Calculated properties

According to GGA-PBEsol, (Al, W):HfO2, antipolar orthorhombic Pbca, Al/(all cations) = 12.5%, W/(all cations) = 6.25% (stress-free, one quasi-random Hf26Al4W2O64 cell) (remark: not checked against measurements) has a smallest of the three pseudocubic lattice parameters of 4.944 Å, an intermediate-length cell edge in the pseudocubic setting of 5.003 Å and a largest pseudocubic lattice parameter of 5.171 Å.
According to DFT-LDA, antipolar o-ZrO2 (Pbca) with 3.12% Be cation substitution compensated by 1.56% vacancies on the O sublattice (clamped to the polar phase's (001) plane at +2% biaxial strain, in its own lowest orientation, one quasi-random Zr31BeO63 cell) (remark: not checked against measurements) has a smallest of the three pseudocubic lattice parameters of 4.893 Å, an intermediate-length cell edge in the pseudocubic setting of 5.135 Å and a largest pseudocubic lattice parameter of 5.312 Å.
According to DFT-LDA, antipolar o-HfO2 (Pbca) with 3.12% Be cation substitution compensated by 1.56% vacancies on the O sublattice (clamped to the polar phase's (001) plane at -2% biaxial strain, in its own lowest orientation, one quasi-random Hf31BeO63 cell) (remark: not checked against measurements) has a smallest of the three pseudocubic lattice parameters of 4.892 Å, an intermediate-length cell edge in the pseudocubic setting of 5.078 Å and a largest pseudocubic lattice parameter of 5.170 Å.
At the GGA-PBEsol level, orthorhombic Hf0.5Zr0.5O2 (space group Pbca, antipolar) (clamped to the polar phase's (011) plane at -3% biaxial strain, in its own lowest orientation, one quasi-random Hf16Zr16O64 cell) (remark: not checked against measurements) shows a smallest of the three pseudocubic lattice parameters of 5.021 Å, an intermediate-length cell edge in the pseudocubic setting of 5.047 Å and a largest pseudocubic lattice parameter of 5.085 Å.
At the r2SCAN+rVV10 level, polar orthorhombic HfO2 (space group Pca2₁) (clamped to the polar phase's (101) plane at +3% biaxial strain, in its own lowest orientation) (remark: not checked against measurements) shows a smallest of the three pseudocubic lattice parameters of 5.056 Å, an intermediate-length cell edge in the pseudocubic setting of 5.169 Å and a largest pseudocubic lattice parameter of 5.254 Å.
At the GGA-PBEsol level, antipolar orthorhombic (Pbca) HfO2 with Y on 6.25% of the cation sites and compensating vacancies on 1.56% of the O sites (clamped to the polar phase's (111) plane at +3% biaxial strain, in its own lowest orientation, one quasi-random Hf30Y2O63 cell) (remark: not checked against measurements) shows a smallest of the three pseudocubic lattice parameters of 5.111 Å, an intermediate-length cell edge in the pseudocubic setting of 5.123 Å and a largest pseudocubic lattice parameter of 5.280 Å.
At the GGA-PBEsol level, tetragonal-phase HfO2 (P42/nmc) with substitutional nitrogen on 3.12% of the anion sublattice and 1.56% of oxygen sites left empty as compensating vacancies (clamped to the polar phase's (001) plane at -2% biaxial strain, in its own lowest orientation, Hf32O61N2 cell) (remark: not checked against measurements; the tetragonal cell is distorted, and is tetragonal only on average) shows a smallest of the three pseudocubic lattice parameters of 4.919 Å, an intermediate-length cell edge in the pseudocubic setting of 5.120 Å and a largest pseudocubic lattice parameter of 5.181 Å.
According to r2SCAN meta-GGA, monoclinic (P21/c) Hf0.5Zr0.5O2 with Ga on 9.38% of the cation sites and P on 9.38% of the cation sites (stress-free, one quasi-random Hf13Zr13Ga3P3O64 cell) (remark: not checked against measurements) has a smallest of the three pseudocubic lattice parameters of 5.093 Å, an intermediate-length cell edge in the pseudocubic setting of 5.205 Å and a largest pseudocubic lattice parameter of 5.371 Å.
According to GGA-PBEsol, antipolar o-ZrO2 (Pbca) with 12.5% La cation substitution compensated by 3.12% vacancies on the O sublattice (clamped to the polar phase's (001) plane at +2% biaxial strain, in its own lowest orientation, one quasi-random Zr28La4O62 cell) (remark: not checked against measurements) has a smallest of the three pseudocubic lattice parameters of 5.057 Å, an intermediate-length cell edge in the pseudocubic setting of 5.230 Å and a largest pseudocubic lattice parameter of 5.362 Å.
At the r2SCAN meta-GGA level, tetragonal (P42/nmc) Hf0.5Zr0.5O2 with Zn on 6.25% of the cation sites and W on 6.25% of the cation sites (stress-free, one quasi-random Hf14Zr14Zn2W2O64 cell) (remark: not checked against measurements; the tetragonal cell has distorted in this method) shows a smallest of the three pseudocubic lattice parameters of 5.073 Å, an intermediate-length cell edge in the pseudocubic setting of 5.086 Å and a largest pseudocubic lattice parameter of 5.276 Å.
According to r2SCAN+rVV10, monoclinic (P21/c) Hf0.5Zr0.5O2 with Sn on 6.25% of the cation sites (clamped to the polar phase's (111) plane at +2% biaxial strain, in its own lowest orientation, one quasi-random Hf15Zr15Sn2O64 cell) (remark: not checked against measurements) has a smallest of the three pseudocubic lattice parameters of 4.956 Å, an intermediate-length cell edge in the pseudocubic setting of 5.118 Å and a largest pseudocubic lattice parameter of 5.314 Å.
At the r2SCAN+rVV10 level, polar orthorhombic (Pca21) Hf0.5Zr0.5O2 with Ba on 3.12% of the cation sites and compensating vacancies on 1.56% of the O sites (clamped to the polar phase's (111) plane at +2% biaxial strain, in its own lowest orientation, one quasi-random Zr16Hf15BaO63 cell) (remark: not checked against measurements) shows a smallest of the three pseudocubic lattice parameters of 5.086 Å, an intermediate-length cell edge in the pseudocubic setting of 5.121 Å and a largest pseudocubic lattice parameter of 5.318 Å.
According to r2SCAN+rVV10, antipolar o-ZrO2 (Pbca) with 12.5% Pr cation substitution compensated by 3.12% vacancies on the O sublattice (stress-free, one quasi-random Zr28Pr4O62 cell) (remark: not checked against measurements) has a smallest of the three pseudocubic lattice parameters of 5.125 Å, an intermediate-length cell edge in the pseudocubic setting of 5.177 Å and a largest pseudocubic lattice parameter of 5.258 Å.
According to DFT-LDA, Hf0.5Zr0.5O2 in the tetragonal P42/nmc phase with 3.12% magnesium and 6.25% tantalum substitution on the cation sublattice (stress-free, one quasi-random Zr15Hf14Ta2MgO64 cell) (remark: not checked against measurements; the tetragonal cell is distorted, and is tetragonal only on average) has a smallest of the three pseudocubic lattice parameters of 5.021 Å, an intermediate-length cell edge in the pseudocubic setting of 5.021 Å and a largest pseudocubic lattice parameter of 5.115 Å.
At the GGA-PBEsol level, antipolar orthorhombic (Pbca) Hf0.5Zr0.5O2 with Sr on 3.12% of cation sites, compensating vacancies on 1.56% and uncompensated vacancies on 1.56% of O sites (stress-free, one quasi-random Zr16Hf15SrO62 cell) (remark: not checked against measurements) shows a smallest of the three pseudocubic lattice parameters of 5.014 Å, an intermediate-length cell edge in the pseudocubic setting of 5.086 Å and a largest pseudocubic lattice parameter of 5.245 Å.
At the GGA-PBEsol level, vacancy-compensated Ba-doped HfO2 (monoclinic, P21/c) with 6.25% Ba on cation sites and 3.12% vacancies on O sites (clamped to the polar phase's (111) plane at 0% biaxial strain, in its own lowest orientation, one quasi-random Hf30Ba2O62 cell) (remark: not checked against measurements; the monoclinic phase is strongly distorted) shows a smallest of the three pseudocubic lattice parameters of 5.078 Å, an intermediate-length cell edge in the pseudocubic setting of 5.182 Å and a largest pseudocubic lattice parameter of 5.394 Å.
According to GGA-PBEsol, polar orthorhombic (Pca21) HfO2 with Sc on 12.5% of the cation sites and compensating vacancies on 3.12% of the O sites (clamped to the polar phase's (111) plane at -2% biaxial strain, in its own lowest orientation, one quasi-random Hf28Sc4O62 cell) (remark: not checked against measurements) has a smallest of the three pseudocubic lattice parameters of 5.007 Å, an intermediate-length cell edge in the pseudocubic setting of 5.033 Å and a largest pseudocubic lattice parameter of 5.154 Å.
At the r2SCAN+rVV10 level, antipolar orthorhombic (Pbca) HfO2 with Eu on 18.8% of the cation sites and compensating vacancies on 4.69% of the O sites (stress-free, one quasi-random Hf26Eu6O61 cell) (remark: not checked against measurements; a more distorted form of the stress-free antipolar phase is lower) shows a smallest of the three pseudocubic lattice parameters of 5.103 Å, an intermediate-length cell edge in the pseudocubic setting of 5.141 Å and a largest pseudocubic lattice parameter of 5.239 Å.
According to r2SCAN meta-GGA, antipolar orthorhombic ZrO2 (space group Pbca) in which tantalum substitutes for 6.25% of the cations and nitrogen for 3.12% of the anions (stress-free, one quasi-random Zr30Ta2O62N2 cell) (remark: not checked against measurements) has a smallest of the three pseudocubic lattice parameters of 5.037 Å, an intermediate-length cell edge in the pseudocubic setting of 5.094 Å and a largest pseudocubic lattice parameter of 5.259 Å.
At the r2SCAN meta-GGA level, polar orthorhombic (Pca21) HfO2 with Gd on 6.25% of the cation sites and compensating vacancies on 1.56% of the O sites (clamped to the polar phase's (001) plane at -2% biaxial strain, in its own lowest orientation, one quasi-random Hf30Gd2O63 cell) (remark: not checked against measurements) shows a smallest of the three pseudocubic lattice parameters of 4.948 Å, an intermediate-length cell edge in the pseudocubic setting of 5.162 Å and a largest pseudocubic lattice parameter of 5.288 Å.
At the GGA-PBEsol level, antipolar orthorhombic (Pbca) HfO2 with Nd on 6.25% of the cation sites and compensating vacancies on 1.56% of the O sites (clamped to the polar phase's (111) plane at -2% biaxial strain, in its own lowest orientation, one quasi-random Hf30Nd2O63 cell) (remark: not checked against measurements) shows a smallest of the three pseudocubic lattice parameters of 4.980 Å, an intermediate-length cell edge in the pseudocubic setting of 5.044 Å and a largest pseudocubic lattice parameter of 5.206 Å.
At the r2SCAN+rVV10 level, HfO2 in the antipolar Pbca structure with a cation-site Ti doping level of 6.25% (clamped to the polar phase's (111) plane at -2% biaxial strain, in its own lowest orientation, one quasi-random Hf30Ti2O64 cell) (remark: not checked against measurements) shows a smallest of the three pseudocubic lattice parameters of 4.941 Å, an intermediate-length cell edge in the pseudocubic setting of 4.999 Å and a largest pseudocubic lattice parameter of 5.171 Å.
At the r2SCAN+rVV10 level, antipolar orthorhombic (Pbca) HfO2 with uncompensated vacancies on 1.56% of the O sites (clamped to the polar phase's (001) plane at 0% biaxial strain, in its own lowest orientation, Hf32O63 cell) (remark: not checked against measurements) shows a smallest of the three pseudocubic lattice parameters of 4.993 Å, an intermediate-length cell edge in the pseudocubic setting of 5.017 Å and a largest pseudocubic lattice parameter of 5.230 Å.
At the r2SCAN+rVV10 level, t-phase ZrO2 (space group P42/nmc) with 6.25 cation% Sn (clamped to the polar phase's (111) plane at 0% biaxial strain, in its own lowest orientation, one quasi-random Zr30Sn2O64 cell) (remark: not checked against measurements) shows a smallest of the three pseudocubic lattice parameters of 5.079 Å, an intermediate-length cell edge in the pseudocubic setting of 5.083 Å and a largest pseudocubic lattice parameter of 5.228 Å.
According to r2SCAN+rVV10, antipolar orthorhombic HfO2 (space group Pbca) in which aluminum and yttrium substitute for 3.12% and 3.12% of the cations, respectively, and 1.56% of the oxygen sites are left empty to compensate (stress-free, one quasi-random Hf30AlYO63 cell) (remark: not checked against measurements) has a smallest of the three pseudocubic lattice parameters of 4.997 Å, an intermediate-length cell edge in the pseudocubic setting of 5.058 Å and a largest pseudocubic lattice parameter of 5.214 Å.
At the r2SCAN+rVV10 level, tetragonal (P42/nmc) HfO2 with Y on 3.12% of the cation sites and H on 1.56% of the anion sites (stress-free, one quasi-random Hf31YO63H cell) (remark: not checked against measurements) shows a smallest of the three pseudocubic lattice parameters of 5.054 Å, an intermediate-length cell edge in the pseudocubic setting of 5.054 Å and a largest pseudocubic lattice parameter of 5.178 Å.
According to DFT-LDA, antipolar o-HfO2 (Pbca) with 6.25% In cation substitution compensated by 1.56% vacancies on the O sublattice (clamped to the polar phase's (111) plane at 0% biaxial strain, in its own lowest orientation, one quasi-random Hf30In2O63 cell) (remark: not checked against measurements) has a smallest of the three pseudocubic lattice parameters of 4.972 Å, an intermediate-length cell edge in the pseudocubic setting of 5.002 Å and a largest pseudocubic lattice parameter of 5.184 Å.
At the GGA-PBEsol level, polar orthorhombic (Pca21) ZrO2 with Sc on 12.5% of the cation sites and compensating vacancies on 3.12% of the O sites (clamped to the polar phase's (001) plane at -2% biaxial strain, in its own lowest orientation, one quasi-random Zr28Sc4O62 cell) (remark: not checked against measurements) shows a smallest of the three pseudocubic lattice parameters of 4.952 Å, an intermediate-length cell edge in the pseudocubic setting of 5.114 Å and a largest pseudocubic lattice parameter of 5.258 Å.
According to r2SCAN+rVV10, polar orthorhombic (Pca21) HfO2 with Al on 6.25% of the cation sites and Nb on 6.25% of the cation sites (clamped to the polar phase's (001) plane at -2% biaxial strain, in its own lowest orientation, one quasi-random Hf28Al2Nb2O64 cell) (remark: not checked against measurements) has a smallest of the three pseudocubic lattice parameters of 4.879 Å, an intermediate-length cell edge in the pseudocubic setting of 5.130 Å and a largest pseudocubic lattice parameter of 5.246 Å.
At the GGA-PBEsol level, antipolar orthorhombic (Pbca) ZrO2 with Ti on 12.5% of the cation sites (clamped to the polar phase's (111) plane at -2% biaxial strain, in its own lowest orientation, one quasi-random Zr28Ti4O64 cell) (remark: not checked against measurements) shows a smallest of the three pseudocubic lattice parameters of 4.950 Å, an intermediate-length cell edge in the pseudocubic setting of 5.005 Å and a largest pseudocubic lattice parameter of 5.183 Å.
At the r2SCAN meta-GGA level, yttrium and vanadium co-doped HfO2, monoclinic P21/c polymorph, 9.38% and 9.38% of cation sites respectively (stress-free, one quasi-random Hf26Y3V3O64 cell) (remark: not checked against measurements) shows a smallest of the three pseudocubic lattice parameters of 5.114 Å, an intermediate-length cell edge in the pseudocubic setting of 5.151 Å and a largest pseudocubic lattice parameter of 5.355 Å.
At the DFT-LDA level, polar orthorhombic (Pca21) Hf0.5Zr0.5O2 with Gd on 12.5% of the cation sites and compensating vacancies on 3.12% of the O sites (clamped to the polar phase's (111) plane at 0% biaxial strain, in its own lowest orientation, one quasi-random Hf14Zr14Gd4O62 cell) (remark: not checked against measurements) shows a smallest of the three pseudocubic lattice parameters of 5.050 Å, an intermediate-length cell edge in the pseudocubic setting of 5.096 Å and a largest pseudocubic lattice parameter of 5.201 Å.